Relaxed structures from a DFT study of B on Si's site at the C core of the basal 90° Shockley partial in SiC (P63mc)

They can include metastable forms and reference structures, such as a clean host or a free molecule. Learned potentials proposed many of the starting structures, and made any amorphous part.

The defect in the dipole's cell (BC448Si447, charge -1), relaxed in r2SCAN:
896
Lattice="19.5304 -20.1947 -1.4829 17.7455 20.1947 1.5496 0 0 12.3107" pbc="T T T"
C 7.029 -2.963 -0.106
Si 5.368 -2.212 -0.094
C 19.102 -17.969 -0.032
Si 20.902 -17.346 -0.03
C 20.982 -15.45 -0.007
C 15.688 -15.425 -0.014
Si 17.463 -14.802 -0.007
Si 22.777 -14.828 0
C 17.498 -12.908 0.014
C 22.813 -12.921 0.025
Si 15.736 -12.276 0.014
Si 21.042 -12.287 0.022
Si 26.388 -12.32 0.046
C 10.428 -10.414 0.022
C 15.735 -10.397 0.032
C 21.051 -10.391 0.041
Si 13.962 -9.778 0.032
Si 19.272 -9.76 0.041
C 8.648 -7.948 0.003
C 13.941 -7.901 0.049
Si 10.418 -7.348 0.035
C 31.814 -5.317 0.028
Si 6.943 -4.829 -0.043
Si 28.18 -4.576 0.036
C 33.738 -2.811 -0.007
C 28.17 -2.601 0.002
Si 31.97 -2.15 -0.023
C 26.398 -10.398 0.053
Si 24.619 -9.75 0.05
C 19.25 -7.864 0.059
C 24.616 -7.831 0.065
C 29.973 -7.826 0.052
Si 15.695 -7.258 0.058
Si 21.022 -7.231 0.066
Si 26.399 -7.179 0.067
C 10.41 -5.502 0.058
C 15.645 -5.376 0.082
C 20.968 -5.339 0.087
C 26.384 -5.256 0.081
Si 12.133 -4.811 0.079
Si 17.391 -4.727 0.089
Si 22.737 -4.693 0.095
C 12.077 -2.928 0.126
C 17.277 -2.835 0.113
C 22.62 -2.799 0.125
Si 10.307 -2.385 0.139
Si 15.478 -2.218 0.12
Si 20.792 -2.187 0.118
Si 26.225 -2.075 0.132
C 15.251 -0.334 0.148
C 20.575 -0.303 0.137
Si 18.766 0.323 0.126
Si 13.412 0.272 0.186
Si 24.046 0.37 0.195
C 25.841 -0.22 0.301
C 9.843 -0.549 0.42
C 8.242 -0.49 0.992
C 29.621 -0.195 1.303
C 4.446 -2.865 1.446
Si 7.879 -2.342 1.412
C 2.93 -0.315 1.42
Si 4.762 0.301 1.376
Si 31.413 0.386 1.425
C 4.923 2.192 1.446
Si 6.768 2.752 1.436
Si 18.246 -17.334 1.509
C 23.653 -15.467 1.537
C 18.327 -15.441 1.529
Si 14.832 -14.777 1.529
Si 20.111 -14.813 1.535
C 14.856 -12.894 1.55
Si 7.767 -7.339 1.534
C 7.779 -5.485 1.515
C 31 -2.759 1.53
Si 2.723 -2.208 1.452
Si 34.673 -2.185 1.526
Si 29.21 -2.051 1.5
C 34.881 -0.291 1.49
Si 36.687 0.333 1.503
C 31.586 2.275 1.498
Si 33.361 2.881 1.512
Si 28.165 3.021 1.525
C 6.814 4.671 1.496
C 28.177 4.869 1.54
Si 29.947 5.452 1.539
C 12.205 9.775 1.55
Si 10.428 10.435 1.543
C 15.801 12.31 1.53
C 21.103 12.288 1.534
Si 17.587 12.934 1.528
Si 22.875 12.898 1.534
Si 12.242 12.973 1.528
C 17.647 14.826 1.507
C 22.916 14.772 1.511
Si 14.101 15.485 1.503
Si 19.441 15.457 1.502
C 19.559 17.352 1.472
Si 17.817 17.998 1.472
C 20.15 -12.913 1.557
C 25.486 -12.946 1.578
Si 13.09 -12.271 1.55
Si 18.383 -12.283 1.557
Si 23.712 -12.297 1.569
C 13.087 -10.405 1.566
C 18.388 -10.394 1.575
C 23.725 -10.389 1.585
Si 11.312 -9.803 1.564
Si 16.613 -9.764 1.575
Si 21.942 -9.755 1.584
Si 27.291 -9.749 1.595
C 11.301 -7.943 1.573
C 16.588 -7.875 1.594
C 21.928 -7.851 1.602
C 27.296 -7.819 1.602
Si 13.052 -7.294 1.589
Si 18.351 -7.243 1.601
Si 23.707 -7.21 1.607
Si 29.08 -7.172 1.59
C 13.018 -5.422 1.614
C 18.295 -5.355 1.623
C 23.666 -5.31 1.627
C 29.093 -5.236 1.577
Si 9.536 -4.896 1.593
Si 14.75 -4.751 1.625
Si 20.053 -4.714 1.63
Si 30.926 -4.66 1.563
Si 25.446 -4.646 1.631
C 10.502 2.079 1.645
C 15.934 2.201 1.646
C 21.247 2.23 1.645
C 26.429 2.39 1.638
Si 12.291 2.761 1.641
Si 17.696 2.836 1.637
Si 22.985 2.878 1.645
C 12.23 4.667 1.602
C 17.612 4.726 1.61
C 22.919 4.762 1.61
Si 8.62 5.274 1.558
Si 14.013 5.326 1.601
Si 19.376 5.366 1.606
Si 24.662 5.433 1.596
C 8.634 7.214 1.555
C 13.989 7.237 1.578
C 19.338 7.259 1.583
C 24.642 7.302 1.577
C 29.953 7.32 1.558
Si 12.199 7.857 1.567
Si 17.556 7.88 1.578
Si 22.868 7.898 1.579
Si 28.178 7.924 1.562
C 17.55 9.772 1.557
C 22.856 9.769 1.562
Si 15.776 10.407 1.55
Si 21.09 10.402 1.556
Si 26.396 10.386 1.564
C 9.545 -3.062 1.655
C 14.65 -2.86 1.656
C 19.934 -2.821 1.654
C 25.351 -2.746 1.668
Si 12.861 -2.259 1.672
Si 18.124 -2.201 1.653
Si 23.486 -2.156 1.668
C 17.919 -0.316 1.667
C 23.218 -0.278 1.72
Si 16.101 0.308 1.676
Si 21.417 0.339 1.68
C 12.563 -0.38 1.751
Si 10.677 0.179 1.863
Si 26.623 0.545 1.883
Si 7.484 0.215 2.722
Si 28.833 0.548 2.806
C 5.611 -0.351 2.891
C 19.102 -17.969 3.047
Si 20.901 -17.346 3.049
Si 6.937 -4.837 3.037
C 7.013 -2.966 2.981
Si 5.336 -2.243 2.977
C 32.238 -0.263 2.978
Si 2.076 0.322 2.965
Si 34.038 0.349 3.024
C 7.677 2.112 2.974
C 2.236 2.215 2.989
C 34.205 2.239 3.05
C 29.008 2.395 3.042
Si 4.051 2.829 2.986
Si 30.767 2.943 3.045
Si 5.929 5.329 3.035
C 14.978 14.841 3.046
C 20.294 14.812 3.045
Si 22.078 15.435 3.039
Si 16.782 15.467 3.041
C 16.898 17.364 3.016
C 20.982 -15.45 3.071
C 15.688 -15.425 3.064
Si 17.463 -14.802 3.071
Si 22.776 -14.827 3.079
C 17.498 -12.908 3.092
C 22.813 -12.92 3.103
Si 15.736 -12.276 3.092
Si 21.041 -12.287 3.101
Si 26.388 -12.317 3.124
C 10.427 -10.414 3.099
C 15.735 -10.397 3.11
C 21.051 -10.391 3.119
C 26.398 -10.397 3.13
Si 13.962 -9.777 3.109
Si 19.272 -9.76 3.118
Si 24.619 -9.749 3.128
C 8.647 -7.947 3.08
C 13.941 -7.9 3.125
C 19.25 -7.864 3.137
C 24.615 -7.83 3.143
C 29.973 -7.825 3.129
Si 10.418 -7.348 3.109
Si 15.695 -7.258 3.135
Si 21.022 -7.231 3.143
Si 26.399 -7.179 3.144
C 10.41 -5.5 3.13
C 31.814 -5.317 3.105
Si 28.18 -4.576 3.114
C 33.738 -2.811 3.071
C 28.17 -2.601 3.079
Si 31.97 -2.15 3.055
Si 9.537 2.687 3.135
C 9.524 4.625 3.117
C 14.932 4.709 3.146
C 20.274 4.738 3.15
C 25.544 4.833 3.136
C 30.811 4.816 3.072
Si 11.315 5.291 3.131
Si 16.705 5.352 3.143
Si 22.028 5.383 3.145
Si 27.299 5.468 3.09
C 11.308 7.218 3.11
C 16.669 7.252 3.12
C 21.995 7.269 3.121
C 27.294 7.328 3.099
Si 9.528 7.86 3.093
Si 14.881 7.87 3.113
Si 20.218 7.886 3.118
Si 25.518 7.916 3.112
C 9.536 9.787 3.083
C 14.881 9.771 3.093
C 20.208 9.77 3.098
C 25.51 9.776 3.104
Si 13.104 10.414 3.086
Si 18.439 10.406 3.092
Si 23.738 10.392 3.098
C 13.127 12.328 3.07
C 18.46 12.301 3.07
C 23.74 12.264 3.078
Si 14.921 12.944 3.066
Si 20.238 12.924 3.068
C 15.645 -5.375 3.159
C 20.968 -5.339 3.164
C 26.384 -5.256 3.159
Si 12.137 -4.815 3.156
Si 17.391 -4.727 3.166
Si 22.737 -4.693 3.172
C 12.082 -2.933 3.202
C 17.277 -2.835 3.189
C 22.621 -2.799 3.202
Si 10.317 -2.4 3.22
Si 15.478 -2.219 3.196
Si 20.792 -2.187 3.195
Si 26.225 -2.075 3.21
C 15.251 -0.334 3.222
C 20.575 -0.303 3.215
Si 18.767 0.323 3.203
C 13.241 2.169 3.192
C 18.603 2.215 3.18
C 23.865 2.261 3.19
Si 15.012 2.815 3.179
Si 20.354 2.852 3.178
Si 25.568 2.971 3.175
Si 13.416 0.275 3.263
Si 24.046 0.37 3.273
C 25.841 -0.22 3.378
C 9.893 -0.569 3.506
C 8.31 -0.554 4.151
C 29.622 -0.195 4.381
C 4.44 -2.871 4.529
Si 7.891 -2.383 4.509
Si 2.718 -2.21 4.532
C 2.93 -0.315 4.497
Si 4.761 0.297 4.453
Si 31.413 0.386 4.503
C 4.934 2.189 4.515
Si 6.777 2.77 4.518
C 19.559 17.352 4.549
Si 17.816 17.997 4.55
C 18.007 19.893 4.525
Si 18.246 -17.334 4.588
C 23.655 -15.47 4.614
C 18.327 -15.441 4.607
Si 14.832 -14.777 4.606
Si 20.111 -14.813 4.613
C 14.856 -12.894 4.627
C 20.15 -12.913 4.635
Si 13.09 -12.27 4.628
Si 18.383 -12.283 4.635
Si 23.712 -12.296 4.648
C 13.086 -10.405 4.643
Si 11.311 -9.803 4.64
C 11.301 -7.942 4.649
Si 7.767 -7.341 4.612
C 7.779 -5.487 4.593
Si 30.926 -4.66 4.641
C 31 -2.759 4.608
Si 34.673 -2.185 4.604
Si 29.21 -2.051 4.578
C 34.881 -0.291 4.568
Si 36.687 0.333 4.582
C 31.586 2.275 4.576
Si 33.361 2.881 4.59
Si 28.165 3.021 4.603
C 6.816 4.68 4.575
C 28.177 4.869 4.618
Si 8.624 5.284 4.638
Si 29.947 5.452 4.616
C 8.634 7.219 4.633
C 29.953 7.32 4.636
Si 12.201 7.861 4.646
Si 28.178 7.924 4.639
C 12.206 9.777 4.628
C 17.55 9.772 4.634
C 22.856 9.769 4.639
Si 10.428 10.436 4.621
Si 15.776 10.407 4.628
Si 21.089 10.401 4.633
Si 26.396 10.386 4.641
C 15.801 12.31 4.608
C 21.101 12.287 4.612
Si 17.586 12.933 4.605
Si 22.874 12.896 4.612
Si 12.243 12.973 4.606
C 17.647 14.826 4.584
C 22.911 14.77 4.588
Si 14.102 15.485 4.581
Si 19.44 15.456 4.579
C 25.487 -12.944 4.657
C 18.388 -10.394 4.653
C 23.724 -10.389 4.663
Si 16.613 -9.765 4.653
Si 21.942 -9.755 4.662
Si 27.29 -9.75 4.673
C 16.588 -7.876 4.671
C 21.928 -7.85 4.679
C 27.296 -7.819 4.68
Si 13.053 -7.296 4.666
Si 18.351 -7.243 4.679
Si 23.707 -7.21 4.685
Si 29.08 -7.172 4.668
C 13.019 -5.425 4.691
C 18.295 -5.355 4.7
C 23.665 -5.31 4.705
C 29.093 -5.236 4.655
Si 9.542 -4.91 4.672
Si 14.751 -4.752 4.702
Si 20.053 -4.714 4.707
Si 25.446 -4.646 4.709
C 9.559 -3.082 4.732
C 14.653 -2.86 4.733
C 19.935 -2.821 4.731
C 25.351 -2.746 4.746
Si 12.866 -2.26 4.75
Si 18.124 -2.201 4.729
Si 23.486 -2.156 4.746
C 17.919 -0.316 4.743
C 10.507 2.085 4.719
C 15.936 2.201 4.723
C 21.247 2.23 4.723
C 26.429 2.39 4.716
Si 12.298 2.765 4.719
Si 17.697 2.837 4.715
Si 22.985 2.878 4.722
C 12.235 4.671 4.679
C 17.612 4.726 4.687
C 22.919 4.762 4.688
Si 14.016 5.329 4.679
Si 19.376 5.366 4.684
Si 24.662 5.433 4.673
C 13.99 7.239 4.655
C 19.338 7.259 4.66
C 24.642 7.303 4.654
Si 17.557 7.88 4.655
Si 22.868 7.898 4.656
C 12.577 -0.379 4.83
C 23.218 -0.278 4.798
Si 16.102 0.308 4.753
Si 21.416 0.339 4.758
Si 10.701 0.183 4.949
Si 26.623 0.545 4.96
Si 7.497 0.211 5.811
Si 28.833 0.548 5.884
C 5.622 -0.355 5.962
Si 2.08 0.322 6.046
C 7.683 2.111 6.044
C 19.104 -17.969 6.124
Si 20.904 -17.347 6.127
C 20.983 -15.451 6.149
C 15.688 -15.425 6.142
Si 17.462 -14.802 6.149
Si 6.939 -4.841 6.121
C 7.018 -2.971 6.068
C 33.738 -2.811 6.149
Si 5.341 -2.248 6.056
Si 31.97 -2.15 6.133
C 32.239 -0.263 6.056
Si 34.039 0.349 6.102
C 2.24 2.214 6.066
C 34.205 2.239 6.128
C 29.007 2.395 6.12
Si 4.058 2.825 6.063
Si 30.767 2.943 6.123
C 30.811 4.817 6.15
Si 5.93 5.332 6.116
C 13.127 12.328 6.148
C 18.459 12.301 6.148
Si 14.921 12.944 6.144
Si 20.236 12.923 6.146
C 14.978 14.841 6.124
C 20.292 14.81 6.124
Si 22.075 15.429 6.119
Si 16.782 15.466 6.119
C 16.898 17.364 6.095
Si 22.778 -14.829 6.157
C 17.498 -12.908 6.169
C 22.814 -12.922 6.181
Si 15.736 -12.276 6.169
Si 21.042 -12.288 6.178
Si 26.388 -12.32 6.204
C 10.428 -10.414 6.177
C 15.735 -10.397 6.187
C 21.052 -10.391 6.196
C 26.398 -10.398 6.209
Si 13.962 -9.778 6.186
Si 19.272 -9.76 6.196
Si 24.619 -9.75 6.206
C 8.647 -7.948 6.158
C 13.941 -7.902 6.203
C 19.25 -7.864 6.215
C 24.616 -7.831 6.221
C 29.973 -7.826 6.208
Si 10.419 -7.352 6.189
Si 15.695 -7.258 6.213
Si 21.022 -7.231 6.221
Si 26.399 -7.179 6.222
C 10.413 -5.506 6.21
C 15.646 -5.376 6.236
C 20.968 -5.339 6.242
C 26.384 -5.256 6.236
C 31.814 -5.317 6.183
Si 12.139 -4.818 6.234
Si 17.392 -4.727 6.243
Si 28.18 -4.576 6.192
C 28.17 -2.601 6.157
Si 9.543 2.687 6.214
C 9.526 4.626 6.194
C 14.933 4.709 6.224
C 20.273 4.738 6.228
C 25.544 4.833 6.213
Si 11.317 5.293 6.209
Si 16.706 5.352 6.221
Si 22.028 5.383 6.222
Si 27.299 5.468 6.168
C 11.309 7.219 6.187
C 16.67 7.252 6.198
C 21.995 7.269 6.199
C 27.294 7.328 6.176
Si 9.529 7.863 6.172
Si 14.882 7.871 6.192
Si 20.218 7.886 6.196
Si 25.518 7.916 6.189
C 9.536 9.788 6.161
C 14.881 9.772 6.171
C 20.207 9.769 6.176
C 25.51 9.776 6.182
Si 13.104 10.415 6.164
Si 18.438 10.405 6.17
Si 23.738 10.391 6.175
C 23.739 12.263 6.156
Si 22.737 -4.693 6.25
C 12.088 -2.937 6.278
C 17.279 -2.836 6.266
C 22.62 -2.799 6.28
Si 10.323 -2.404 6.299
Si 15.482 -2.219 6.274
Si 20.791 -2.187 6.273
Si 26.225 -2.075 6.288
C 15.258 -0.335 6.299
C 20.575 -0.303 6.292
Si 13.428 0.274 6.343
Si 18.766 0.322 6.281
C 13.243 2.169 6.271
C 18.603 2.215 6.259
C 23.865 2.261 6.268
Si 15.014 2.815 6.257
Si 20.353 2.852 6.256
Si 25.568 2.971 6.253
Si 24.045 0.37 6.35
C 25.841 -0.22 6.456
C 9.912 -0.57 6.572
C 8.327 -0.548 7.224
C 29.621 -0.195 7.458
Si 4.777 0.293 7.539
C 4.444 -2.869 7.608
Si 7.9 -2.372 7.6
Si 2.723 -2.21 7.611
C 2.94 -0.315 7.576
C 34.884 -0.291 7.647
Si 31.412 0.386 7.581
C 4.94 2.186 7.592
Si 6.781 2.765 7.601
C 19.558 17.352 7.629
Si 17.816 17.997 7.629
C 18.01 19.893 7.604
Si 18.246 -17.333 7.665
C 23.657 -15.473 7.692
C 18.327 -15.441 7.684
Si 14.832 -14.777 7.684
Si 20.111 -14.813 7.69
C 25.489 -12.953 7.737
C 14.856 -12.894 7.705
C 20.15 -12.913 7.712
Si 13.09 -12.271 7.706
Si 18.383 -12.283 7.712
Si 23.714 -12.3 7.726
C 13.087 -10.406 7.721
C 18.388 -10.394 7.731
C 23.726 -10.391 7.74
Si 11.312 -9.804 7.719
Si 16.612 -9.765 7.731
Si 21.943 -9.756 7.739
C 11.302 -7.945 7.728
C 16.588 -7.875 7.749
Si 7.767 -7.342 7.692
Si 13.053 -7.298 7.743
Si 29.08 -7.172 7.745
C 7.781 -5.491 7.673
C 29.093 -5.236 7.733
Si 30.926 -4.66 7.719
C 31 -2.759 7.685
Si 34.674 -2.185 7.683
Si 29.21 -2.051 7.656
Si 36.691 0.333 7.662
C 31.586 2.275 7.654
Si 33.36 2.882 7.668
Si 28.165 3.021 7.68
C 6.819 4.677 7.651
C 28.177 4.869 7.696
Si 8.625 5.283 7.717
Si 29.947 5.452 7.694
C 8.635 7.218 7.71
C 13.99 7.238 7.733
C 19.338 7.259 7.738
C 24.642 7.303 7.732
C 29.953 7.32 7.714
Si 12.201 7.861 7.725
Si 17.556 7.88 7.734
Si 22.868 7.898 7.734
Si 28.178 7.924 7.717
C 12.206 9.777 7.706
C 17.55 9.771 7.712
C 22.856 9.769 7.717
Si 10.429 10.436 7.7
Si 15.776 10.407 7.706
Si 21.089 10.401 7.711
Si 26.396 10.385 7.719
C 15.801 12.31 7.686
C 21.101 12.286 7.69
Si 17.586 12.933 7.683
Si 22.874 12.894 7.69
Si 12.243 12.973 7.684
C 17.647 14.826 7.662
C 22.911 14.769 7.667
Si 14.102 15.485 7.659
Si 19.44 15.456 7.658
Si 27.291 -9.75 7.751
C 21.928 -7.851 7.757
C 27.296 -7.819 7.757
Si 18.351 -7.243 7.757
Si 23.707 -7.211 7.763
C 13.022 -5.428 7.768
C 18.295 -5.355 7.778
C 23.665 -5.31 7.783
Si 9.543 -4.911 7.751
Si 14.753 -4.753 7.779
Si 20.053 -4.714 7.785
Si 25.445 -4.646 7.786
C 9.565 -3.085 7.809
C 14.658 -2.862 7.809
C 19.934 -2.821 7.809
C 25.351 -2.746 7.824
Si 12.872 -2.264 7.828
Si 18.124 -2.202 7.808
Si 23.486 -2.157 7.824
C 17.919 -0.317 7.822
Si 16.102 0.307 7.833
Si 21.416 0.339 7.836
C 10.509 2.079 7.796
C 15.934 2.201 7.802
C 21.247 2.23 7.8
C 26.429 2.39 7.793
Si 12.296 2.763 7.798
Si 17.696 2.836 7.794
Si 22.984 2.878 7.8
C 12.234 4.67 7.757
C 17.612 4.726 7.766
C 22.919 4.762 7.765
Si 14.015 5.328 7.757
Si 19.376 5.365 7.762
Si 24.662 5.433 7.751
C 12.589 -0.383 7.903
C 23.218 -0.278 7.875
Si 10.717 0.168 8.024
Si 26.623 0.545 8.038
Si 7.525 0.21 8.926
Si 28.832 0.548 8.961
C 7.019 -2.975 9.148
Si 5.351 -2.244 9.137
C 5.64 -0.354 9.051
C 32.238 -0.263 9.133
Si 2.093 0.321 9.129
C 7.684 2.11 9.123
C 2.243 2.213 9.143
Si 4.061 2.821 9.142
C 19.103 -17.969 9.201
Si 20.904 -17.346 9.203
C 20.983 -15.451 9.225
C 15.688 -15.425 9.219
Si 17.463 -14.802 9.226
Si 22.778 -14.83 9.233
C 17.498 -12.908 9.247
Si 15.736 -12.276 9.247
C 8.648 -7.95 9.236
Si 6.94 -4.837 9.2
C 33.738 -2.811 9.227
C 28.17 -2.601 9.235
Si 31.97 -2.15 9.211
Si 34.039 0.349 9.179
C 34.205 2.24 9.205
C 29.007 2.395 9.198
Si 30.767 2.944 9.2
C 30.811 4.817 9.227
Si 5.935 5.316 9.2
Si 27.299 5.468 9.246
C 9.536 9.786 9.239
C 14.881 9.771 9.249
Si 13.104 10.414 9.243
Si 18.438 10.405 9.248
C 13.127 12.328 9.226
C 18.459 12.301 9.226
C 23.74 12.263 9.235
Si 14.921 12.944 9.222
Si 20.237 12.923 9.224
C 14.978 14.841 9.202
C 20.293 14.811 9.202
Si 22.077 15.43 9.199
Si 16.783 15.467 9.198
C 16.899 17.364 9.174
C 22.813 -12.922 9.258
Si 21.042 -12.288 9.255
Si 26.389 -12.321 9.281
C 10.428 -10.415 9.255
C 15.735 -10.397 9.265
C 21.052 -10.391 9.274
C 26.399 -10.399 9.286
Si 13.962 -9.778 9.265
Si 19.272 -9.76 9.274
Si 24.62 -9.75 9.283
C 13.94 -7.901 9.282
C 19.25 -7.864 9.293
C 24.616 -7.831 9.298
C 29.973 -7.826 9.285
Si 10.42 -7.352 9.267
Si 15.695 -7.258 9.291
Si 21.022 -7.231 9.299
Si 26.399 -7.179 9.3
C 10.415 -5.507 9.288
C 15.645 -5.376 9.315
C 20.968 -5.339 9.32
C 26.384 -5.256 9.314
C 31.814 -5.317 9.261
Si 12.143 -4.821 9.312
Si 17.391 -4.727 9.322
Si 22.737 -4.693 9.328
Si 28.18 -4.576 9.27
C 17.278 -2.836 9.345
C 18.603 2.215 9.336
C 23.865 2.261 9.345
Si 9.536 2.683 9.289
Si 15.009 2.813 9.336
Si 20.353 2.852 9.334
Si 25.568 2.971 9.33
C 9.525 4.623 9.27
C 14.931 4.707 9.303
C 20.274 4.738 9.306
C 25.544 4.833 9.291
Si 11.314 5.29 9.287
Si 16.704 5.351 9.299
Si 22.028 5.383 9.3
C 11.309 7.217 9.265
C 16.669 7.251 9.276
C 21.995 7.269 9.277
C 27.294 7.328 9.254
Si 9.528 7.859 9.251
Si 14.881 7.87 9.27
Si 20.218 7.885 9.274
Si 25.519 7.916 9.267
C 20.207 9.769 9.253
C 25.51 9.775 9.26
Si 23.738 10.391 9.254
C 12.102 -2.948 9.354
C 22.62 -2.799 9.358
Si 10.342 -2.412 9.372
Si 15.479 -2.22 9.354
Si 20.791 -2.187 9.351
Si 26.225 -2.075 9.365
C 15.254 -0.335 9.38
C 20.575 -0.303 9.37
Si 13.417 0.271 9.427
Si 18.766 0.322 9.36
Si 24.045 0.37 9.428
C 13.238 2.166 9.35
C 25.841 -0.22 9.534
C 9.95 -0.595 9.616
C 8.412 -0.59 10.232
C 29.621 -0.195 10.536
Si 4.813 0.297 10.635
Si 18.246 -17.333 10.742
C 7.783 -5.491 10.749
C 4.452 -2.857 10.692
Si 7.922 -2.321 10.66
Si 2.728 -2.205 10.691
Si 29.21 -2.051 10.733
C 2.957 -0.314 10.662
C 34.882 -0.291 10.723
Si 36.689 0.333 10.736
Si 31.412 0.386 10.658
C 4.935 2.185 10.671
C 31.586 2.275 10.731
Si 6.784 2.711 10.699
Si 33.36 2.882 10.745
C 6.822 4.649 10.738
C 17.648 14.826 10.74
C 22.911 14.77 10.747
Si 14.102 15.485 10.737
Si 19.442 15.457 10.736
C 19.562 17.353 10.708
Si 17.819 17.997 10.707
C 18.017 19.893 10.683
C 23.654 -15.471 10.768
C 18.327 -15.441 10.762
Si 14.832 -14.777 10.761
Si 20.111 -14.813 10.768
C 14.856 -12.894 10.783
C 20.15 -12.913 10.79
C 25.487 -12.95 10.811
Si 13.09 -12.271 10.783
Si 18.383 -12.283 10.79
Si 23.713 -12.299 10.802
C 13.087 -10.405 10.8
C 18.388 -10.394 10.808
C 23.725 -10.39 10.818
Si 11.311 -9.803 10.797
Si 16.613 -9.765 10.808
Si 21.943 -9.756 10.817
Si 27.291 -9.75 10.828
C 11.301 -7.943 10.808
C 16.588 -7.876 10.827
C 21.928 -7.851 10.835
C 27.296 -7.82 10.835
Si 7.768 -7.341 10.769
Si 13.052 -7.296 10.824
Si 18.351 -7.243 10.834
Si 23.707 -7.211 10.84
Si 29.08 -7.172 10.823
C 29.093 -5.236 10.81
Si 9.544 -4.905 10.827
Si 30.926 -4.66 10.797
C 31 -2.759 10.763
Si 34.674 -2.185 10.759
Si 28.165 3.021 10.758
C 12.228 4.664 10.835
C 17.612 4.726 10.843
C 22.919 4.762 10.843
C 28.177 4.869 10.773
Si 8.621 5.269 10.796
Si 14.011 5.325 10.835
Si 19.376 5.365 10.84
Si 24.662 5.433 10.829
Si 29.947 5.452 10.772
C 8.634 7.211 10.788
C 13.988 7.236 10.811
C 19.338 7.259 10.816
C 24.642 7.302 10.81
C 29.953 7.32 10.791
Si 12.199 7.857 10.803
Si 17.556 7.879 10.811
Si 22.868 7.898 10.812
Si 28.179 7.924 10.795
C 12.205 9.775 10.784
C 17.55 9.771 10.79
C 22.856 9.769 10.795
Si 10.428 10.435 10.777
Si 15.776 10.407 10.784
Si 21.089 10.401 10.789
Si 26.397 10.385 10.797
C 15.801 12.31 10.764
C 21.101 12.286 10.767
Si 17.587 12.934 10.761
Si 22.873 12.896 10.769
Si 12.242 12.973 10.762
C 13.019 -5.426 10.85
C 18.295 -5.355 10.856
C 23.665 -5.31 10.86
Si 14.75 -4.751 10.859
Si 20.053 -4.714 10.863
Si 25.445 -4.646 10.864
C 9.572 -3.085 10.884
C 14.652 -2.861 10.891
C 19.934 -2.821 10.887
C 25.351 -2.746 10.901
Si 12.863 -2.257 10.907
Si 18.123 -2.201 10.886
Si 23.486 -2.157 10.901
C 17.918 -0.316 10.9
Si 16.1 0.307 10.911
Si 21.416 0.339 10.914
C 10.487 2.076 10.871
C 15.934 2.2 10.88
C 21.247 2.23 10.878
C 26.429 2.39 10.871
Si 12.283 2.755 10.876
Si 17.695 2.836 10.871
Si 22.985 2.878 10.878
C 12.568 -0.38 10.989
C 23.218 -0.278 10.953
Si 10.643 0.176 11.096
Si 26.623 0.545 11.116
Si 28.833 0.548 12.039
C 5.701 -0.307 12.161
C 32.238 -0.263 12.211
Si 2.082 0.322 12.198
B 7.33 0.287 12.245
C 7.633 1.981 12.229
C 2.239 2.215 12.22
Si 4.057 2.824 12.217
C 16.899 17.364 12.25
Si 34.038 0.349 12.256
C 34.205 2.239 12.282
C 29.007 2.395 12.275
Si 30.767 2.943 12.278
C 30.811 4.817 12.305
Si 5.932 5.322 12.268
Si 27.299 5.468 12.323
C 11.304 7.21 12.343
C 27.294 7.327 12.332
Si 9.527 7.857 12.327
Si 14.881 7.869 12.347
Si 25.519 7.916 12.345
C 9.536 9.785 12.316
C 14.881 9.771 12.326
C 20.208 9.769 12.331
C 25.511 9.775 12.338
Si 13.104 10.414 12.32
Si 18.439 10.406 12.325
Si 23.738 10.392 12.331
C 13.127 12.327 12.303
C 18.46 12.302 12.303
C 23.741 12.263 12.312
Si 14.921 12.944 12.299
Si 20.239 12.925 12.302
C 14.978 14.841 12.279
C 20.296 14.814 12.28
Si 22.081 15.439 12.279
Si 16.783 15.467 12.275
C 13.237 2.167 12.426
C 18.603 2.215 12.414
C 23.865 2.261 12.423
Si 9.497 2.632 12.373
Si 15.009 2.813 12.412
Si 20.353 2.852 12.411
Si 25.568 2.971 12.408
C 9.509 4.598 12.351
C 14.931 4.707 12.38
C 20.274 4.738 12.383
C 25.544 4.833 12.369
Si 11.304 5.276 12.364
Si 16.704 5.351 12.376
Si 22.028 5.383 12.378
C 16.669 7.251 12.353
C 21.995 7.269 12.354
Si 20.218 7.886 12.351
C 18.01 19.893 13.757
